DFT results

According to PBEsol, BaAgAsSe3 (space group P21/m) has an E_f of -0.75 eV per atom.
At the AM05 level, Mg6IrPd2 (space group P-3m1) shows an E_f of -0.34 eV per atom.
At the HSE06+D3(BJ) level, Rh3P3I4Cl2 (space group Cm) shows an E_f of -0.74 eV per atom.
At the r2SCAN+rVV10 level, Sn3S3Se2Te (space group P3m1) shows an E_f of -0.43 eV per atom.
At the r2SCAN+SOC level, AsBi2SbY4 (space group P2/m, monoclinic) (remark: doubtful: it includes the strain energy of another functional's geometry) shows an E_f of -1.35 eV per atom.
According to MACE-MPA-0 (machine-learned potential), Al4GaPSb4 (space group R3m, rhombohedral) has an E_f of -0.20 eV per atom.
According to AM05, Ag2CdS4Zr (space group I-4, tetragonal) (remark: doubtful: it includes the strain energy of another functional's geometry) has an E_f of -0.63 eV per atom.
According to LDA, Ag2CdPbS2Se2 (space group Fmm2, orthorhombic) (remark: doubtful: it includes the strain energy of another functional's geometry) has an E_f of -0.20 eV per atom.
At the MACE-MPA-0 (machine-learned potential) level, GeIn2Te4 (space group C2/m, monoclinic) shows an E_f of -0.21 eV per atom.
According to PBEsol, CaPr2S3 (space group P-3m1, trigonal) has an E_f of -2.17 eV per atom.
According to HSE06, Na4H3F (space group I4/mmm) has an E_f of -0.87 eV per atom.
At the PET-MAD-S 1.6 (machine-learned potential) level, Pb2Pt (space group Fm-3m, cubic) shows an E_f of -0.29 eV per atom.
According to r2SCAN+SOC, Sc2Si (space group Cmcm, orthorhombic) has an E_f of -0.65 eV per atom.
According to LDA, CHf3N3Ti (space group Pmmm, orthorhombic) has an E_f of -2.10 eV per atom.
At the PET-MAD-S 1.6 (machine-learned potential) level, BeKP (space group P-6m2, hexagonal) shows an E_f of -0.57 eV per atom.
According to MS2, Zr2P2TeSe (space group Imm2) (remark: doubtful: it includes the strain energy of another functional's geometry) has an E_f of -1.09 eV per atom.
At the HSE06 level, AlGaPbS4 (space group P4/nbm, tetragonal) shows an E_f of -0.91 eV per atom.
At the PBEsol level, MoSi8TiW2 (space group Pmmm, orthorhombic) shows an E_f of -0.52 eV per atom.
At the vdW-DF-cx level, CdMg2O3 (space group Immm, orthorhombic) shows an E_f of -2.32 eV per atom.
According to PBEsol, PbYZr (space group P4/nmm, tetragonal) has an E_f of -0.49 eV per atom.
According to PET-MAD-S 1.6 (machine-learned potential), Hf2S (space group P-3m1, trigonal) has an E_f of -1.17 eV per atom.
According to r2SCAN+SOC, Cl6CsSrTl (space group P312, trigonal) has an E_f of -1.85 eV per atom.
At the r2SCAN level, Al4Co5Mo2Ni (space group I4/mmm, tetragonal) shows an E_f of -0.31 eV per atom.
At the HSE06 level, OSrTeZn (space group Cmc21, orthorhombic) shows an E_f of -1.71 eV per atom.